{"formula": "triclinic C13H3BBr6F2N2S", "sg": "P-1, No. 2", "xc": "r2SCAN+rVV10", "shortest C–H bond length [Å]": 1.08, "shortest C–N bond length [Å]": 1.34, "first-neighbor distance r(C–C) [Å]": 1.36, "shortest B–F bond length [Å]": 1.38, "shortest C–S bond length [Å]": 1.72, "shortest C–Br bond length [Å]": 1.84}
{"formula": "hexagonal K5Pu3O12", "sg": "P-62m, No. 189", "xc": "r2SCAN+U", "shortest Pu–O bond length [Å]": 1.85, "shortest K–O bond length [Å]": 2.70}
{"formula": "monoclinic KCePdSe3", "sg": "P21/m, No. 11", "xc": "r2SCAN+rVV10", "shortest Pd–Se bond length [Å]": 2.48, "shortest Ce–Se bond length [Å]": 2.82, "shortest K–Se bond length [Å]": 3.33}
{"formula": "trigonal LiAgAt2", "sg": "P3m1, No. 156", "xc": "r2SCAN+rVV10", "shortest Li–At bond length [Å]": 2.84, "shortest Ag–At bond length [Å]": 2.90}
{"formula": "cubic Ru3Be17", "sg": "Im-3, No. 204", "xc": "DFT (r2SCAN)", "first-neighbor distance r(Be–Be) [Å]": 2.04, "shortest Ru–Be bond length [Å]": 2.38}
{"formula": "rhombohedral NaMgIn(SO4)3", "sg": "R3c, No. 161", "xc": "DFT (r2SCAN)", "shortest S–O bond length [Å]": 1.46, "shortest Mg–O bond length [Å]": 2.05, "shortest In–O bond length [Å]": 2.09, "shortest Na–O bond length [Å]": 2.42}
{"formula": "AgCuCl6", "sg": "P-1", "xc": "r2SCAN+rVV10", "first-neighbor distance r(Cl–Cl) [Å]": 2.00, "shortest Cu–Cl bond length [Å]": 2.26, "shortest Ag–Cl bond length [Å]": 2.43}
{"formula": "tetragonal Zr2MnNi9", "sg": "P4/mmm, No. 123", "xc": "DFT (r2SCAN)", "shortest Mn–Ni bond length [Å]": 2.51, "first-neighbor distance r(Ni–Ni) [Å]": 2.51, "shortest Zr–Ni bond length [Å]": 2.60}
{"formula": "triclinic C7H11N3O2S", "sg": "P-1, No. 2", "xc": "r2SCAN+rVV10", "shortest H–N bond length [Å]": 1.01, "shortest C–H bond length [Å]": 1.09, "shortest C–O bond length [Å]": 1.23, "shortest C–N bond length [Å]": 1.32, "first-neighbor distance r(C–C) [Å]": 1.41, "shortest C–S bond length [Å]": 1.74}
{"formula": "Sc2Mg3Fe2", "sg": "Cmmm", "xc": "DFT (r2SCAN)", "first-neighbor distance r(Fe–Fe) [Å]": 2.35, "shortest Sc–Fe bond length [Å]": 2.72, "shortest Mg–Fe bond length [Å]": 2.86, "first-neighbor distance r(Mg–Mg) [Å]": 3.12}
{"formula": "tetragonal Cs2RbNpF8", "sg": "I-4m2, No. 119", "xc": "DFT (r2SCAN)", "shortest Np–F bond length [Å]": 2.19, "shortest Rb–F bond length [Å]": 2.91, "shortest Cs–F bond length [Å]": 2.95}
{"formula": "triclinic Sr4Nb2O9", "sg": "P1, No. 1", "xc": "DFT (r2SCAN)", "shortest Nb–O bond length [Å]": 1.85, "shortest Sr–O bond length [Å]": 2.33}
{"formula": "trigonal Mn2TeSe3", "sg": "P-3m1, No. 164", "xc": "r2SCAN+rVV10", "shortest Mn–Se bond length [Å]": 2.49, "shortest Mn–Te bond length [Å]": 2.70}
{"formula": "trigonal SrDyIO6", "sg": "P-31c, No. 163", "xc": "DFT (r2SCAN)", "shortest I–O bond length [Å]": 1.88, "shortest Dy–O bond length [Å]": 2.27, "shortest Sr–O bond length [Å]": 2.55}
{"formula": "orthorhombic Ca2Au3Sn", "sg": "Pmm2, No. 25", "xc": "DFT (r2SCAN)", "shortest Au–Sn bond length [Å]": 2.68, "first-neighbor distance r(Au–Au) [Å]": 2.76, "shortest Ca–Au bond length [Å]": 3.12}
{"formula": "hexagonal Ba3IrN3", "sg": "P63/m, No. 176", "xc": "DFT (r2SCAN)", "shortest Ir–N bond length [Å]": 1.87, "shortest Ba–N bond length [Å]": 2.83}
{"formula": "triclinic BaLa2Co3O9", "sg": "P-1, No. 2", "xc": "r2SCAN+U", "shortest Co–O bond length [Å]": 1.81, "shortest La–O bond length [Å]": 2.46, "shortest Ba–O bond length [Å]": 2.69}
{"formula": "Mg2RhBi", "sg": "P4/mmm", "xc": "DFT (r2SCAN)", "shortest Mg–Rh bond length [Å]": 2.69, "first-neighbor distance r(Bi–Bi) [Å]": 3.23}
{"formula": "orthorhombic H3B3O6", "sg": "Pnma, No. 62", "xc": "r2SCAN+rVV10", "shortest H–O bond length [Å]": 0.98, "shortest B–O bond length [Å]": 1.36}
{"formula": "monoclinic La3RhSi3", "sg": "C2/m, No. 12", "xc": "DFT (r2SCAN)", "shortest Rh–Si bond length [Å]": 2.36, "first-neighbor distance r(Si–Si) [Å]": 2.48, "shortest La–Si bond length [Å]": 2.96}
{"formula": "Ba3In2NpO9", "sg": "P-3m1", "xc": "DFT (r2SCAN)", "shortest Np–O bond length [Å]": 2.06, "shortest In–O bond length [Å]": 2.10, "shortest Ba–O bond length [Å]": 2.84}
{"formula": "cubic Y12Co6Ge", "sg": "Im-3, No. 204", "xc": "DFT (r2SCAN)", "first-neighbor distance r(Co–Co) [Å]": 2.15, "shortest Y–Co bond length [Å]": 2.70, "shortest Y–Ge bond length [Å]": 3.44}
{"formula": "tetragonal Ba2LuUO6", "sg": "I4/m, No. 87", "xc": "r2SCAN+U", "shortest U–O bond length [Å]": 2.16, "shortest Lu–O bond length [Å]": 2.21, "shortest Ba–O bond length [Å]": 2.80}
{"formula": "monoclinic Au3Sn3Sb", "sg": "P21/m, No. 11", "xc": "DFT (r2SCAN)", "shortest Au–Sn bond length [Å]": 2.71, "shortest Au–Sb bond length [Å]": 2.81}